When the Al–vacancy complex (Al_Y–V_O) in cubic yttrium oxide (charge -1, spin 1/2, on the Y site with 6 O at a mean 2.28 Å, about C1 symmetry, nucleus: Y with 5 O at 2.24 to 2.36 Å, with the most spin) is calculated with r2SCAN on HSE06 geometries (remark: hardly checked against measurements for such a metal; the orbital term is left out, and may be large; the isotropic part lacks core polarization), the A_iso(⁸⁹Y) is -18.7 MHz and the A_dip(⁸⁹Y) (A∥ = A_iso + 2A_dip) is -4.20 MHz.